At the r²SCAN+rVV10 level, SrLaSe2 (strontium lanthanum selenide) (No. 123) shows a small-sphere absorption in water over the 400–700 nm range of 10 μm²/μm³ and a small-sphere absorption in water over the 700–1350 nm range of 30 μm²/μm³.

At the r²SCAN+rVV10 level, SnNSe (No. 14) shows an effective hole mass for density of states calculations of 1.0 m_e, a hole effective density of states (Nv) at 300 K of 2.7e+19 per cm³ and an energy offset between the first and second valence bands of 0.23 eV.